compound, symmetry, method, result, experiment
Ta₇In, Cmmm, r²SCAN, unscreened Drude plasma frequency ħω_p 4.26 eV; lowest unscreened intraband plasma energy over electric-field directions 3.49 eV; position of the lowest plasmon resonance 20.92 eV; plasmonic FOM (−Re ε/Im ε) at 633 nm 0.10; solar absorptance of an opaque sample 39 %; luminous transmittance T_lum for a 10 nm thin film 21 %, -
La₂Ag₄ZnGa₃, P-4m2, r²SCAN, real permittivity ε′ at 633 nm -7.9; Im(ε) at 633 nm 14, -
NpBr4F, I4/m, r2SCAN+rVV10 shifted to the HSE06 gap, long-wavelength refractive index 2.16; optical dielectric constant 4.68; real refractive index (589 nm) 2.63; double refraction at long wavelengths 0.596; Δn(589 nm) 1.249; direct optical absorption onset E_onset at 1 μm⁻¹ 1.83 eV, -
phosphorus(V) sulfide, C2/c, r2SCAN+rVV10, E above hull 39 meV/atom; cohesion energy 3.38 eV per atom; density 2.30 g/cc, "P2S5 (P-1): density 2.09 g/cm³ (290 K, triclinic)"
CuGaRhO₄, P4₁22, r2SCAN+U, NN Cu–O separation 1.99 Å; NN Ga–O separation 1.99 Å; NN Rh–O separation 2.03 Å, -
Mg₂Pd₂₁P₆, Fm-3m, r²SCAN, mean Bader effective charge QB of Mg 1.62 e; mean Bader effective charge QB of Pd -0.17 e; mean Bader effective charge QB of P 0.04 e, -
C₁₀H₈O₂, P2₁, r2SCAN+rVV10, bulk-to-shear modulus ratio 2.04; longitudinal wave velocity 3.84 km s⁻¹; speed of sound (transverse waves) 2.09 km s⁻¹; mean acoustic wave velocity 2.33 km s⁻¹; Debye characteristic temperature 334 K; minimum lattice thermal conductivity κ_min 1.0 W m-1 K-1, -
La4As3F, Cmmm, r2SCAN+rVV10, As 4p PDOS per atom integrated over occupied states 3.7; centre of gravity of the occupied As 4p states with respect to the Fermi energy -2.63 eV; F 2p PDOS per atom integrated over occupied states 5.6; centre of gravity of the occupied F 2p states with respect to the Fermi energy -7.02 eV, -
Mg2MnF6, P-31m, r2SCAN+U, bulk modulus B 95 GPa, -
Ru₄AgGa₅, P4/mmm, r²SCAN, Fermi-level DOS projected onto Ru 4d orbitals (per eV per Ru atom) 1.23; Fermi-level DOS projected onto Ag 4d orbitals (per eV per Ag atom) 0.060; Fermi-level DOS projected onto Ga 4s orbitals (per eV per Ga atom) 0.055; Fermi-level DOS projected onto Ga 4p orbitals (per eV per Ga atom) 0.15, -
LaPdTl, P-62m, r²SCAN, ΔHf -0.75 eV per atom, -
MgRh₄Zn₂Ga, P4/mmm, r²SCAN, small-sphere absorption in water over the 400–700 nm range 19 μm²/μm³; small-sphere absorption in water over the 700–1350 nm range 7.8 μm²/μm³, -
Fe₂NiPt₆, Fmmm, r²SCAN, Fermi-level DOS projected onto Fe 3d orbitals (per eV per Fe atom) 0.31; Fermi-level DOS projected onto Ni 3d orbitals (per eV per Ni atom) 0.53; Fermi-level DOS projected onto Pt 5d orbitals (per eV per Pt atom) 0.33, -
Mn₈O₁₃F₃, P1, r2SCAN+U, average volume per atom 9.8 Å³ per atom, -
Pd12SiBi3, P4/mmm, r²SCAN, electric field gradient Vzz at Si -0.75 ×10²¹ V/m²; EFG asymmetry parameter η at the Si site 0.00, -
TlY(SeO₄)₂, P-3m1, r2SCAN with spin–orbit coupling, valence-band spin-splitting energy 0.00 meV; linear-in-k valence-band spin-splitting parameter 0.00 eV Å; conduction band spin-splitting energy 0.00 meV; conduction band spin splitting parameter αc 0.00 eV Å, -